Compound; Space group; Case; Method; Remark; Formation energy from the elements [eV/atom]
MgCd3Se2Te2; Cmm2, orthorhombic; -; r2SCAN; -; -0.79
A15 Ta3Sn; -; -; r2SCAN; -; -0.08
Zr3S4Te2; P3m1, trigonal; -; MACE-MPA-0 (machine-learned potential); doubtful: it includes the strain energy of another functional's geometry; -1.31
Cs3Rb3Bi2; P3m1, trigonal; -; LDA; doubtful: it includes the strain energy of another functional's geometry; -0.41
Ti3Ir3Ge2Si; P-62m, hexagonal; -; PET-OMat-S (machine-learned potential); -; -0.81
LiNaBi2Te4; Imma; Imma order with 46% unlike pairs; PBEsol; -; -0.51
EuNi; Cmcm, orthorhombic; -; PET-OMat-S (machine-learned potential); -; -0.20
MgCdCu4O6; Pmm2, orthorhombic; -; PBEsol; -; -1.00